compound & space group & theory & result \\
\hline
Ag6BiCl12 & R-3 & r2SCAN+rVV10 & mean Bader atomic volume of silver 18.2 Å3; mean Bader atomic volume of bismuth 19.4 Å3; mean Bader atomic volume of chlorine 28.0 Å3 \\
triclinic AsAu$_2$InSe$_4$ & P1, triclinic & r2SCAN+rVV10 & density-of-states mass of conduction electrons 0.86 m0; N$_C$ (300 K) 2e+19 per cm³; energy offset of the second conduction band from the first 0.84 eV; hole effective mass m$_h$* 0.92 m0; hole density-of-states effective mass 1.6 m0; N$_v$ at 300 K 5.1e+19 per cm³ \\
cubic ClNa$_6$O$_5$P & F$\bar{4}$3m, cubic & r2SCAN shifted to the HSE06 gap & direct absorption edge (α = 10 μm⁻¹) 6.44 eV; direct optical absorption coefficient α at λ = 589 nm 0.00 per μm; maximum theoretical PV efficiency for a 0.5-micrometer-thick absorber (direct absorption only) 0.0 % \\
rhombohedral AgIrPt$_2$ & R$\bar{3}$m, rhombohedral & DFT (r2SCAN) & first-neighbor distance r(Ir–Pt) 2.74 Å; smallest silver–silver separation d$_{min}$ 2.77 Å \\
CuSbF7 & Imma & r2SCAN+U & convex hull distance ΔE$_{hull}$ 0.0 meV/atom; density 3.75 g/cm³; formation energy per atom including spin-orbit coupling -2.285 eV/atom \\
triclinic V$_2$W$_3$ & P$\bar{1}$, triclinic & DFT (r2SCAN) & plasma frequency 5.68 eV; √⟨v_F²⟩ 5.82 ×10⁵ m/s; ρ$_0$ × λ 9.78 ×10⁻¹⁶ Ω m²; lowest plasma frequency ω$_p$ 5.15 eV; largest intraband plasma frequency 6.41 eV; ρλ product along the best axis 8.10 ×10⁻¹⁶ Ω m² \\
NaCl-type copper(I) bromide & - & DFT (r2SCAN) & mean Bader atomic volume of copper 13.2 Å3; mean Bader atomic volume of bromine 25.2 Å3 \\
Cr4Mn2Zn3N3 & C2/c & DFT (r2SCAN) & average Cr Bader charge 1.03 e; average Mn Bader charge 0.84 e; average Zn Bader charge -0.35 e; average N Bader charge -1.58 e \\
NaPb2MnCl8 & P2/m & r2SCAN+U+rVV10 & spontaneous magnetization 0.14 T; degree of spin polarisation at the Fermi energy 94 % \\
YSc2Ag & P4mm & DFT (r2SCAN) & mean Bader atomic volume of yttrium 22.9 Å3; mean Bader atomic volume of scandium 20.7 Å3; mean Bader atomic volume of silver 31.0 Å3 \\
tetragonal IrNSr$_2$ & P4/mmm, tetragonal & r2SCAN+rVV10 & first-neighbor distance r(Ir–N) 1.88 Å; first-neighbor distance r(Sr–N) 2.68 Å \\
C16H18 & P21/c & hybrid DFT (HSE06) & calculated electronic band gap 5.1 eV \\
Y4Rh2Pd & I-42d & DFT (r2SCAN) & principal component of the electric field gradient at the yttrium site -3.92 ×10²¹ V/m²; EFG asymmetry parameter η at the Y site 0.24; principal component of the electric field gradient at the rhodium site -13.2 ×10²¹ V/m²; EFG asymmetry parameter η at the Rh site 0.14; principal component of the electric field gradient at the palladium site -11.2 ×10²¹ V/m²; EFG asymmetry parameter η at the Pd site 0.00 \\
MoFeNi & C2/m & DFT (r2SCAN) & first-neighbor distance r(Mo–Fe) 2.54 Å; first-neighbor distance r(Mo–Ni) 2.56 Å \\
tetragonal InMgPd & I4mm, tetragonal & DFT (r2SCAN) & compression modulus 89 GPa \\
MoNi9Zn2 & P4/mmm & DFT (r2SCAN) & normalized volume derivative of the magnetic moment, (V/M)(dM/dV) 0.95; bulk modulus B 211 GPa \\
tetragonal Co$_4$IrNi$_4$ & I4/mmm, tetragonal & DFT (r2SCAN) & absorption cross section per particle volume (C$_{abs}$/V) for a small sphere immersed in water, 400 to 700 nm 12 μm²/μm³; absorption cross section per particle volume (C$_{abs}$/V) for a small sphere immersed in water, 700 to 1350 nm 3.0 μm²/μm³ \\
BiSbOSe2 & P4/nmm & r2SCAN with spin–orbit coupling & bandgap (r2SCAN, SOC included) 0.00 eV \\
La2Ag3 & Fdd2 & DFT (r2SCAN) & unscreened free-electron (Drude) plasma energy 2.17 eV; smallest principal value of unscreened ħω_p 2.01 eV; energy of the lowest plasmon mode 10.06 eV; plasmonic quality factor −ε$_1$/ε$_2$ at 633 nm 0.73; solar absorptance α$_s$ (opaque) 35 %; light transmittance τ$_v$ of a 10 nm layer 34 % \\
triclinic C$_{20}$H$_{32}$Cl$_9$In$_3$P$_4$ & P1, triclinic & r2SCAN+rVV10 & density-of-states mass of conduction electrons 4.5 m0; N$_C$ (300 K) 2.4e+20 per cm³; energy offset of the second conduction band from the first 0.12 eV; hole effective mass m$_h$* 4.2 m0; hole density-of-states effective mass 3.9 m0; N$_v$ at 300 K 2e+20 per cm³ \\
orthorhombic AgIn$_4$PtSr$_2$ & Amm2, orthorhombic & DFT (r2SCAN) & 5d orbital population per Pt atom (occupied states) 9.2; occupied Pt 5d band center relative to the Fermi level -3.13 eV; 4d orbital population per Ag atom (occupied states) 9.8; occupied Ag 4d band center relative to the Fermi level -5.39 eV; 5s orbital population per In atom (occupied states) 1.3; occupied In 5s band center relative to the Fermi level -5.52 eV \\
NiNb3Se6 & P6322 & DFT (r2SCAN) & C11 174 GPa; C12 50.2 GPa; C13 34.5 GPa; C33 111 GPa; C44 48.0 GPa \\
tetragonal Pd$_2$Rh$_5$Ru & I4/mmm, tetragonal & DFT (r2SCAN) & principal component of the electric field gradient at the ruthenium site -0.72 ×10²¹ V/m²; EFG asymmetry parameter η at the Ru site 0.00; absolute value of the nuclear quadrupole coupling constant of ruthenium 7.97 MHz; highest Ru NQR frequency 2.39 MHz; principal component of the electric field gradient at the palladium site 1.70 ×10²¹ V/m²; EFG asymmetry parameter η at the Pd site 0.00 \\
Zr4Ru7P6 & Im-3m & DFT (r2SCAN) & first-neighbor distance r(Ru–P) 2.45 Å; first-neighbor distance r(Zr–Ru) 2.81 Å \\